{"compound": "In-Ga-Zn oxide (amorphous, 2:1:3 metal atomic ratio)", "system": "O atom (neighbours Zn at 1.90 Å (which has 4 O), Ga at 1.92 Å (4 O), Zn at 1.96 Å (4 O), In at 2.27 Å (6 O); 2.8 Å from the defect) at an O vacancy (charge +2; the missing O was bonded to 2 In and 1 Zn; nearest metals Zn at 2.4 Å, Zn at 2.6 Å, In at 2.7 Å, In at 3.0 Å and In at 3.1 Å)", "method": "LAK with a full core hole on r2SCAN geometries", "remark": "such values missed their lab check; a learned potential made the glass", "shift of the onset of the O K-edge absorption (relative to the same atom without the defect) [eV]": -0.50, "shift of the centroid of the O K-edge absorption (relative to the same atom without the defect) [eV]": -0.26}
{"compound": "bixbyite indium oxide", "system": "Ir substituting for In, on the In site with 6 O neighbours at a mean 2.18 Å, net spin 1 μB at charge +1 and 0 μB at charge 0", "method": "HISS", "mass-weighted displacement ΔQ between the charge states (+1/0) [amu^½ Å]": 1.40, "largest displacement of an atom between the charge states (+1/0) [Å]": 0.10}
{"compound": "bare (101̄0) surface of wurtzite ZnO", "system": "recoil ejection of Zn from the surface, kick along the outward normal to the Zn atom, which has 3 Zn-O bonds to the surface and lies 0.34 Å below the highest atom, 1.34 nm² cell at 0 K", "method": "r2SCAN molecular dynamics", "remark": "not checked against measurements", "outward kinetic energy left to the Zn once it has escaped (estimated after a recoil of 9.847 eV) [eV]": 0.18, "outward kinetic energy left to the Zn once it has escaped (estimated after a recoil of 10.44 eV) [eV]": 1.46, "outward kinetic energy left to the Zn once it has escaped (estimated after a recoil of 11.67 eV) [eV]": 3.24}
{"compound": "In-Ga-Zn oxide (amorphous, 2:1:1 metal atomic ratio)", "system": "36 In atoms, defect-free, quenched sample 8", "method": "r2SCAN", "remark": "not checked against measurements; a learned potential made the glass", "mean initial-state In 1s binding-energy shift (of the 8 bonded to 5 O, relative to the mean of all) [eV]": 0.05, "mean initial-state In 1s binding-energy shift (of the 25 bonded to 6 O, relative to the mean of all) [eV]": -0.01}
{"compound": "w-aluminum nitride", "system": "Zn substituting for Al neighboring Zn substituting for Al, charge -1, spin 1/2, about Cs symmetry, nucleus: Al with 4 N at 1.86 to 1.90 Å, 1.86 Å from the atom with the most spin, mean of 2 alike", "method": "r2SCAN on HSE06 geometries", "remark": "the isotropic part lacks core polarization", "isotropic ²⁷Al hyperfine coupling a [MHz]": -20.7, "axial ²⁷Al hyperfine coupling b (A∥ = a + 2b) [MHz]": 0.33}
{"compound": "Si–Si bond cleavage in the SiGe cluster model SiF₃-Si(SiH₃)(GeH₃)₂ by HF₂⁻ in aqueous solution", "system": "3 further explicit waters, etchant at 1 mol/L, associative path", "method": "LC-ωPBE-D3(BJ)/SMD//B3LYP-D4", "remark": "this method missed its lab check; the change with temperature is unreliable; a lower path may exist", "log10 of the Eyring rate per bond in s⁻¹ (80 °C, 1 mol/L of etchant)": 4.0}
{"compound": "polar orthorhombic (Pca21) HfO₂ with Y on 6.25% of the cation sites and H on 3.12% of the anion sites", "system": "stress-free, one quasi-random Hf30Y2O62H2 cell, uniform polarization reversal with oxygen crossing the cation planes, through Pbcm", "method": "r2SCAN+rVV10", "volume per cation site (at the transition state) [Å³]": 32.62, "theoretical band gap (at the transition state) [eV]": 4.9}
{"compound": "free-standing (011) slab of polar orthorhombic (Pca21) HfO₂ with 8 cation layers", "system": "polar axis c, at -1.5% biaxial strain, with 1 × (OH⁻ added on the positive face and H⁺ added on the negative face) per 36 Å² cell", "method": "r2SCAN on r2SCAN+rVV10 geometries", "remark": "not checked against measurements; the bare film is only metastable", "energy change from the bare film (per pair of charges put on the faces, taking up H2O, negative if favorable) [eV]": -3.775}
{"compound": "amorphous SiO₂ with 1.4 × 10¹⁴ free OH groups/cm²", "system": "etch step (*O)2Si(OH)2 + H2O(g) → (*O)Si(OH)3 + *OH (H2O breaking the Si-O back bond, with a neighbouring group of the surface as the proton's relay; once the site has reacted with 1 H2O), at the Si that starts bonded to O at 1.61, O at 1.62, O at 1.63 and O at 1.63 Å, whose 1.63 Å bond breaks, 1.45 nm² cell", "method": "transition-state theory on RPBE//r2SCAN+rVV10", "remark": "r2SCAN+rVV10 missed its lab check on barriers; one patch of a glass that a learned potential made; one site of one small amorphous model; the surface is metastable, as it has a lower form", "log10 of the rate of crossing the barrier in s⁻¹ (from the gas at 1 Torr, per free site, 25 °C)": -34.2, "log10 of the rate of crossing the barrier in s⁻¹ (from the gas at 1 Torr, per free site, 250 °C)": -18.7, "log10 of the rate of crossing the barrier in s⁻¹ (from the gas at 1 Torr, per free site, 600 °C)": -10.4}
{"compound": "monoclinic zirconia", "system": "native Zr interstitial, net spin 1 μB at charge +1 and 0 μB at charge 0", "method": "DD-r2SCAN", "mass-weighted displacement ΔQ between the charge states (+1/0) [amu^½ Å]": 1.94, "largest displacement of an atom between the charge states (+1/0) [Å]": 0.15}
{"compound": "In-Ga-Zn oxide (amorphous, 1:3:2 metal atomic ratio)", "system": "Zn atom (bonded to 4 O; 3.31 Å from the defect) at an O vacancy (charge 0; the missing O was bonded to 1 In and 2 Ga; nearest metals Ga at 1.8 Å, In at 1.8 Å, Ga at 2.8 Å, Ga at 3.3 Å and Zn at 3.3 Å)", "method": "LAK on r2SCAN geometries", "remark": "such values missed their lab check; a learned potential made the glass", "quadrupole coupling C_Q of ⁶⁷Zn [MHz]": 23.1}
{"compound": "beta-gallium oxide", "space_group": "C2/m", "system": "Be substituting for Ga neighboring Al substituting for Ga, charge 0, spin 1/2, on the Ga site with 4 O at a mean 1.84 Å and the Ga site with 6 O at a mean 2.00 Å, about C1 symmetry, nucleus: Al with 6 O at 1.88 to 2.00 Å, part of the defect, 4.68 Å from the atom with the most spin", "method": "DD-PBE0 on HSE06 geometries", "remark": "the isotropic part lacks core polarization", "isotropic ²⁷Al hyperfine coupling a [MHz]": -0.03, "axial ²⁷Al hyperfine coupling b (A∥ = a + 2b) [MHz]": 0.19}
{"compound": "amorphous gallium-zinc oxide (5:1 Ga:Zn)", "system": "O atom (bonded to 1 Ga and 2 Zn; 3.28 Å from the defect) at an O vacancy holding one H (charge +1; as H on metal; the missing O was bonded to 3 Ga and 1 Zn; nearest metals Ga at 1.7 Å, Ga at 2.1 Å, Ga at 2.3 Å, Zn at 2.8 Å and Ga at 3.5 Å)", "method": "r2SCAN", "remark": "such values missed their lab check; a learned potential made the glass", "quadrupole coupling C_Q of ¹⁷O [MHz]": 4.95, "field-gradient asymmetry η": 0.68}
{"compound": "ordered Hf₀.₅Zr₀.₅O₂", "space_group": "P1̄", "system": "Li substituting for Hf, an ordered alloy, with the pure elements as reservoirs", "method": "rev-vdW-DF2 with HSE06 band edges", "remark": "not checked against measurements", "formation energy with Fermi level in mid gap [eV]": 6.77, "most stable charge with Fermi level in mid gap [e]": -3}
{"compound": "COOH on ruthenium(0001) with a Me-amd precoverage of 3.1 per nm²", "system": "1.59 nm² cell, Me-amd: N,N'-dimethylacetamidinate", "method": "r2SCAN+rVV10//rev-vdW-DF2", "remark": "the same calculation in rev-vdW-DF2 missed its lab check on clean surfaces", "formation energy (against H2O(g), CH4(g) and H2(g)) [eV]": 1.25}
{"compound": "interface-adjacent O interstitial in the HfO₂/GaN(0001) heterostructure", "system": "0.3 Å into the GaN from interface 1, the Ga face, (0001), of GaN against HfO2, bonded to 1 Ga + 1 N at charge 0, bonded to 1 Ga + 2 Hf at charge -2", "method": "r2SCAN", "remark": "one site in one model; the defect moves or rebonds away from this site; its depth differs with its charge; the same calculation in HSE06 missed its lab check", "effective correlation energy U (charge -1) [eV]": -0.87}